DFT results

GdGa3O6 in C2/m, monoclinic by PBEsol => electron band mass 0.30 mₑ